Sc3Au2Zn2Ge2 (Cm, #8) by vdW-DF3-opt2 → formation energy from the elements -0.6 eV/atom
Y4In2O (P21/m, #11), (001) biaxial strain, ε = -1% by r²SCAN → D(E) averaged from about 0.4 eV below to about 0.4 eV above EF 0.538 states/eV per atom, strain energy per atom 1.571 meV per atom, average in-plane stress (tensile positive) -0.923 GPa